clean ruthenium (0001) surface, reaction C4H9S* → C4H8 + SH* at a full inhibitor layer of butanethiol (bound by BuSH → C4H9S* + ½ H2; 5.7 per nm²), cell footprint 1.57 nm²
functional: transition-state theory on rev-vdW-DF2//r2SCAN+rVV10
remark: r2SCAN+rVV10 missed its lab check on layers' densities and losses; a lower path may exist; with estimated vibrations
Arrhenius activation energy of the forward reaction (250 °C): 1.54 eV
log10 of the rate constant of the forward reaction in s⁻¹ (250 °C): -1.8

TiN(111) terminated by a full O overlayer where the next N plane would sit, with one H per three O, WF6 adsorbed, cell footprint 0.93 nm²
functional: r2SCAN+rVV10
remark: crowded by its periodic images; the adsorbed molecule is an ion
change in the cell's dipole moment on adsorption (positive if its positive end points outward): -0.93 e Å
change in work function on adsorption: 1.82 eV
zero-point correction to the adsorption energy: -0.02 eV
harmonic entropy of adsorption (250 °C, 1 bar): -143 J/(mol K)

a-HfO₂ (6.7 OH/nm²), reaction [C2H5O]* + HfCp(NMe2)3 → NMe2* + [C2H5O]Hf(C5H5)(NMe2)2 (HfCp(NMe2)3 = (cyclopentadienyl)tris(dimethylamido)hafnium) at a full inhibitor layer of ethanol (bound by EtOH + OH* → C2H5O* + H2O; 5.9 per nm²), less one molecule per cell,, cell footprint 1.19 nm²
functional: rev-vdW-DF2//r2SCAN+rVV10
remark: not checked against measurements; in the adsorbed product the ligand only bridges to the surface; one patch of a glass that a learned potential made
reaction energy (from the separated reactants to the adsorbed products): 1.97 eV

5-layer stack of MoS2 in AbA CaC BcB CaC AbA stacking, stacking listed bottom to top, anions in uppercase
functional: optB86b-vdW
remark: not checked against measurements
valence band maximum relative to the vacuum above: -5.567 eV
conduction band minimum relative to the vacuum above: -4.590 eV

CHC* dissociation to C2* + H* at the (0001) surface of cobalt
functional: rev-vdW-DF2
C-H distance in the transition state (breaking bond): 1.69 Å
magnitude of the transition state's imaginary frequency (rigid slab): 852 cm-1
net Bader charge on the adsorbate in the transition state: -0.97 e
zero-point correction to the forward barrier: -0.15 eV

amorphous In-Ga-Zn oxide (In:Ga:Zn = 1:2:1), Zn atom (neighbours O at 1.89, 2.01, 2.02, 2.07 and 2.41 Å; nearest metal Zn at 2.72 Å; 4.25 Å from the defect) at an O vacancy (charge +1; the missing O was bonded to 2 Ga and 1 Zn; nearest metals Ga at 1.6 Å, Zn at 2.6 Å, Ga at 2.7 Å, Ga at 2.9 Å and Ga at 3.1 Å)
functional: HSE06 on r2SCAN geometries
remark: a learned potential made the glass; this form is never the stable one in HSE06
net s spin on the atom (in its PAW sphere): 0.002 electrons
net p spin on the atom (in its PAW sphere): 0.001 electrons
net d spin on the atom (in its PAW sphere): 0.001 electrons

beta-brass (CuZn) (Pm-3m)
functional: PBEsol + Boltzmann transport
remark: the same calculation in r2SCAN missed its lab check
phonon-limited resistivity at 295 K: 4.16 μΩ cm
phonon-limited resistivity at 373 K: 5.32 μΩ cm
phonon-limited resistivity at 673 K: 9.72 μΩ cm

electron-induced dipolar dissociation of gaseous ZrH₂Cl into Cl⁻ and ZrH₂⁺
functional: r2SCAN-D4//ωB97X-D3(BJ)
remark: not checked against measurements; a structure keeps a stray imaginary mode
thermochemical threshold energy at 0 K: 8.88 eV

Te-substituted Pca2₁ HfO₂, 12.5% of cation sites, stress-free, one SQS (Hf₂₈Te₄O₆₄), homogeneous switching, polar layers become spacers and spacers become polar
functional: r2SCAN meta-GGA
remark: not checked against measurements
switching barrier: 66.8 meV per formula unit
energy of the reversed state relative to the start, with the dopants left in place: 6.4 meV per formula unit
spontaneous polarization (half the charge switched along c): 42.0 μC/cm²

polar orthorhombic (Pca21) HfO2 with Si on 9.38% of the cation sites, stress-free, one quasi-random Hf29Si3O64 cell
functional: r2SCAN+rVV10
remark: not checked against measurements; the polar phase is strongly distorted
lattice constant a: 5.293 Å
lattice constant b: 4.953 Å
lattice constant c: 5.017 Å

AlN (P63mc), Bi on N's site at the prismatic stacking fault on (11-20), with a shift of 1/2[1-101], charge 0
functional: r2SCAN meta-GGA
Bader charge of Bi (on the site nearest the fault plane): -2.09 e
distance from Bi to its nearest atom (on the site nearest the fault plane): 2.404 Å
Bader charge of Bi (far from the fault): -2.13 e
distance from Bi to its nearest atom (far from the fault): 2.398 Å
relaxation volume (far from the fault): 25.9 Å³

amorphous oxide with a metal composition of In:Ga:Zn = 5:1:6, Zn atom (bonded to 4 O; 2.41 Å from the defect) at interstitial H (charge -1; as a hydroxyl; nearest metals Zn at 2.4 Å, Zn at 2.5 Å, In at 2.7 Å, Zn at 2.9 Å and Zn at 3.3 Å)
functional: r2SCAN meta-GGA
remark: such values missed their lab check; a learned potential made the glass; it may ionize in a larger cell; metals trap two of the electrons, and in HSE06 such forms are almost never as stable as charge +1
quadrupole coupling C_Q of ⁶⁷Zn: 18.0 MHz
field-gradient asymmetry η: 0.19

Ti₂AlN (P6₃/mmc), neutral titanium monovacancy, reference state for the removed atom: pure Ti
functional: r2SCAN meta-GGA
remark: not checked against measurements
formation energy: 3.6 eV

(10-11) twin GB in TaN (WC prototype)
functional: LAK + Landauer transport
remark: the same calculation in r2SCAN missed its lab check on pure metals' clean boundaries; sensitive to the cell, as the crystal has few channels
specific resistance: 74.3 fΩ m²
mean electron reflection probability: 64.9 %
Landauer conductance per area: 0.008737 ×10¹⁵ S/m²

Al₇BN₈ (Cm), arsenic interstitial defect, atomically ordered alloy
functional: DD-RSH-CAM
remark: a lower state may be missing; a charge may not be stable; this method missed its lab check
transition level above valence band (+1/0): 3.56 eV
transition level below conduction band (+1/0): 2.36 eV
transition level above valence band (0/-1): 3.70 eV
transition level below conduction band (0/-1): 2.21 eV

a-InGaZnO₄, O atom (bonded to 1 In and 3 Ga; 2.63 Å from the defect) (the higher in shift of 2 such) at interstitial H (charge +1; as a hydroxyl; nearest metals Ga at 2.3 Å, In at 2.6 Å, Ga at 2.6 Å, Zn at 2.7 Å and Ga at 2.9 Å)
functional: r2SCAN meta-GGA
remark: not checked against measurements; a learned potential made the glass; without the cell's charged background, about 0.2 eV higher per unit of positive charge; with the core hole its sign may differ
initial-state O 1s binding-energy shift (relative to its element's mean in the defect-free film): 0.35 eV
initial-state O 1s binding-energy shift (relative to the same atom without the defect): 0.01 eV

GaEt3 adsorbed on hydroxylated bixbyite In2O3(111), with 3.4 bridging OH per nm², adsorbed without dissociation, 0.56/nm²
functional: rev-vdW-DF2//r2SCAN+rVV10
remark: not checked against measurements; at best metastable, as a reacted form is lower in r2SCAN+rVV10
adsorption energy (negative if bound): -1.23 eV

gas-phase reaction TiCl(NH₂)⁻ → TiCl⁻ + NH₂
functional: ωB97M-V//ωB97X-D3(BJ)
remark: not checked against measurements
dissociation energy at 0 K: 3.74 eV

a-Ta₂O₅ (4.7 OH/nm²), reaction Ru(tmm)(CO)3 → Ru(tmm)(CO)2* + CO (Ru(tmm)(CO)3 = tricarbonyl(trimethylenemethane)ruthenium) at a full inhibitor layer of bis(dimethylamino)dimethylsilane (bound by SiMe2(NMe2)2 + H* → SiC4H12N* + C2H7N; 3.1 per nm²), less one molecule per cell,, cell footprint 1.27 nm²
functional: r2SCAN+rVV10
remark: not checked against measurements; one patch of a glass that a learned potential made; other bonds change too; the slab has a lower form
transition-state energy (relative to the separated reactants): 1.31 eV
activation barrier (from the adsorbed state): 1.84 eV
shift of the transition-state energy by the inhibitor (inhibited less uninhibited surface, each at its best site): 0.62 eV
reaction energy (from the separated reactants to the adsorbed products): 0.95 eV
reaction energy (from the separated reactants to the separated products): 1.16 eV

InAl₇N₈ (Cm), cadmium substituting for indium, ordered alloy, Cd and In chemical potentials of 0 and 0 eV, respectively, referenced to the pure elements
functional: r2SCAN with HSE06 band edges
remark: not checked against measurements
formation energy with Fermi level at valence band top (charge -1): 4.03 eV
formation energy with Fermi level in mid gap: 1.77 eV

amorphous In-Zn oxide (In:Zn = 2:1), In atom (neighbours O at 2.08, 2.08, 2.16 and 2.29 Å; H at 1.81 Å; nearest metal In at 2.99 Å; 1.81 Å from the defect) at an O vacancy holding one H (charge 0; as H on metal; the missing O was bonded to 3 In; nearest metals In at 1.7 Å, Zn at 2.4 Å, In at 2.5 Å, Zn at 2.5 Å and Zn at 3.2 Å)
functional: r2SCAN meta-GGA
remark: a learned potential made the glass; the structure isn't a minimum in HSE06; it may ionize in a larger cell; this form is never the stable one in HSE06
net s spin on the atom (in its PAW sphere): -0.005 electrons
net p spin on the atom (in its PAW sphere): 0.002 electrons
net d spin on the atom (in its PAW sphere): 0.011 electrons

NH₂/NH-terminated amorphous Si₃N₄ (4.3 NH₂/nm², 4.3 NH/nm²), reaction N-H* + Ru(EtCp)2 → N-Ru(EtCp)* + EtCpH (Ru(EtCp)2 = bis(ethylcyclopentadienyl)ruthenium) at a full inhibitor layer of butylamine (bound by BuNH2 → C4H11N*; 1.7 per nm²), cell footprint 1.16 nm²
functional: r2SCAN+rVV10
remark: not checked against measurements; its edge-sharing tetrahedra may be unusually reactive; one patch of a glass that a learned potential made; the slab has a lower form
reaction energy (from the separated reactants to the adsorbed products): 0.98 eV
reaction energy (from the separated reactants to the separated products): 1.95 eV

monoclinic ZrO₂(-111), hydroxylated (4.5 bridging OH per nm²), reaction [C4H10O3P]H* + Ru(EtCp)2 → [C4H10O3P]Ru(EtCp)* + EtCpH (Ru(EtCp)2 = bis(ethylcyclopentadienyl)ruthenium) at a full inhibitor layer of butylphosphonic acid (bound by BuPO3H2 + OH* → PC4H10O3* + H2O; 4.5 per nm²), less one molecule per cell,, cell footprint 1.33 nm²
functional: r2SCAN+rVV10
remark: not checked against measurements; the reference layer relaxed to a lower form
reaction energy (from the separated reactants to the adsorbed products): 0.95 eV
reaction energy (from the separated reactants to the separated products): 2.11 eV

SiF4 adsorbed on bare Si0.5Ge0.5(100), with buckled dimers (p(2×2)), coverage 0.82 per nm², intact
functional: r2SCAN+rVV10
remark: one random arrangement of the alloy; at best metastable, as a reacted form is lower in r2SCAN+rVV10
deformation energy of the surface: 0.00 eV
deformation energy of the adsorbate: 0.00 eV
interaction energy of the deformed adsorbate and surface: -0.32 eV
nonlocal dispersion term of the adsorption energy: -0.17 eV
zero-point energy change on adsorption: 0.01 eV
highest harmonic wavenumber of the adsorbate: 1020 cm-1